Calculated properties

GGA-PBEsol predicts that the VAgCs2S4(0 1 0) surface (#70) (10.5 Å slab) has a γ_surf of 0.24 J m-2.
r²SCAN predicts that the CuAsO4(1 1 0) surface (#109) (9.0 Å slab) has a γ_surf of 0.49 J m-2.
r²SCAN gives the Ga2InN2As(1 0 0) surface (#44) (6.9 Å slab) a γ_surf of 0.67 J m-2.
GGA-PBEsol predicts that the Ni4Sc3Y(10-10) surface (#166) (6.4 Å slab) has a γ_surf of 1.64 J m-2.
AM05 predicts that the LaLi3As2(10-10) surface (#164) (18.7 Å slab) (remark: doubtful: it includes the strain energy of another functional's geometry) has a γ_surf of 1.19 J m-2.
HSE gives the Fe2YGe2(1 0 0) surface (#139) (7.9 Å slab) (remark: doubtful: it includes the strain energy of another functional's geometry) a γ_surf of 0.59 J m-2.
PET-OMat-S (machine-learned potential) predicts that the ordered NbW0.5Mo0.5(1 1 0) surface (#123) (9.0 Å slab) has a γ_surf of 2.62 J m-2.
r²SCAN gives the NbAlO4(1 1 0) surface (#15) (8.6 Å slab) a γ_surf of 1.61 J m-2.
GGA-PBEsol predicts that the Sc3As2Se(1 0 0) surface (#71) (7.6 Å slab) has a γ_surf of 1.36 J m-2.
PET-OMat-S (machine-learned potential) gives the Fe2Sr2OSe2F2(1 0 0) surface (#139) (6.0 Å slab) a γ_surf of 0.77 J m-2.
r2SCAN+D3(BJ)-ATM predicts that the InZnAgSe3(0 1 0) surface (#8) (8.3 Å slab) (remark: doubtful: it includes the strain energy of another functional's geometry) has a γ_surf of 0.43 J m-2.
r2SCAN+D4 predicts that the (010) surface of Mg2Cd2STe3 (Cm) (4.4 Å film) has a γ_surf of 0.37 J m-2.
SevenNet-0 (machine-learned potential) predicts that the ZnYAsO(11-20) surface (#166) (9.8 Å slab) has a γ_surf of 0.67 J m-2.
PET-OMAD-S (machine-learned potential) predicts that the ZnAuCaSr(0 1 0) surface (#38) (4.3 Å slab) has a γ_surf of 0.53 J m-2.
r2SCAN+D4 gives the Bi2UO6(11-20) surface (#164) (3.9 Å slab) (remark: doubtful: it includes the strain energy of another functional's geometry) a γ_surf of 0.41 J m-2.
r2SCAN+rVV10 predicts that the NiSiO3(0 0 1) surface (#15) (4.9 Å slab) (remark: doubtful: the cells may differ in a second way, such as a distortion that only some of them made, so their differences needn't come from the stated change) has a γ_surf of 1.47 J m-2.